Simulation summary

According to r2SCAN ΔSCF, an O atom (of a hydroxyl; neighbours Zn at 1.97 Å (which has 4 O), Ga at 2.07 Å (5 O), Ga at 2.11 Å (5 O); H at 0.978 Å; 0.98 Å from the defect) at an O vacancy holding two H (charge +2; as one H on metal and a hydroxyl; the missing O was bonded to 1 In and 3 Zn; nearest metals In at 2.0 Å, Zn at 2.1 Å, Zn at 2.3 Å, Zn at 2.8 Å and Zn at 3.1 Å) in amorphous oxide with a metal composition of In:Ga:Zn = 3:1:1 (remark: a learned potential made the glass; without the cell's charged background, about 0.2 eV higher per unit of positive charge) has an O 1s core-level binding energy shift relative to the O average in the defect-free film of 1.79 eV.
At the LAK ΔSCF on r2SCAN geometries level, an O atom (of a hydroxyl; neighbours Zn at 1.97 Å (which has 4 O), Zn at 2.15 Å (5 O), Ga at 2.18 Å (6 O); H at 0.983 Å; 0.98 Å from the defect) at interstitial H (charge -1; as a hydroxyl; nearest metals Zn at 2.5 Å, Ga at 2.6 Å, Ga at 2.6 Å, Zn at 2.7 Å and In at 3.0 Å) in amorphous InGaZnO4 (remark: a learned potential made the glass; it may ionize in a larger cell; metals trap two of the electrons, and in HSE06 such forms are almost never as stable as charge +1; includes a lasting rearrangement of the glass; without the cell's charged background, about 0.2 eV higher per unit of positive charge) shows an O 1s core-level binding energy shift relative to the O average in the defect-free film of 1.03 eV.
At the HSE06 ΔSCF on r2SCAN geometries level, an O atom (neighbours In at 2.11 Å (which has 5 O), In at 2.12 Å (6 O), In at 2.13 Å (6 O), In at 2.34 Å (6 O)) in amorphous In$_2$O$_3$ (defect-free, quenched sample 3) (remark: not checked against measurements; a learned potential made the glass) shows an O 1s core-level binding energy shift relative to the O average in the defect-free film of 0.44 eV.
According to HSE06 ΔSCF on r2SCAN geometries, an O atom (neighbours In at 2.18 Å (which has 6 O), In at 2.21 Å (6 O), In at 2.28 Å (7 O), In at 2.30 Å (6 O)) in amorphous indium-gallium oxide (1:1 In:Ga) (defect-free, quenched sample 4) (remark: not checked against measurements; a learned potential made the glass) has an O 1s core-level binding energy shift relative to the O average in the defect-free film of -0.15 eV.